DFT results

formula, symmetry, case, functional, net magnetic moment [μB per atom]
Pd2Co2Ni2Ge3, Amm2, -, r2SCAN meta-GGA, 0.3
(100) UGeTe surface, I4/mmm, 4.1 Å film, DFT (PBEsol), 0.7
VIrCuGa, -, "(110) film, about 10 Å thick, with Ag for the outermost Cu", r2SCAN meta-GGA, 0.2
(101) ScMn2Ga4 surface, I4/mmm, 4.0 Å film, DFT (PBEsol), 1.0
Mn4AlZn3, I4/mmm, -, DFT (PBEsol), 1.3
(110) CoPt3 surface, P4/mmm, 3.8 Å film, DFT-LDA, 0.7
(111) Cu3Au-type CrPt3 surface, -, 8.9 Å film, DFT (PBEsol), 0.6
TaNbCr3Co, P2/m, -, DFT (PBEsol), 0.1
(100) Mn2Hg5 surface, P4/mbm, 4.9 Å film, r2SCAN meta-GGA, 1.3
Rb2NiCl5, I4mm, -, PBEsol+SOC, 0.1
MnB4, Pnnm, "(010) surface, 8.0 Å film", HSE06 hybrid DFT, 0.3
CrMoPt6, P-6m2, -, HSE06 hybrid DFT, 0.5